Simulation summary

SrGa2O4 (P21/c), (10-1) surface
functional: r²SCAN
surface energy: 1.2 J/m²

Ca7Pd8SnTe8O48 (P-1)
functional: r2SCANh
formation energy: -1.4 eV per atom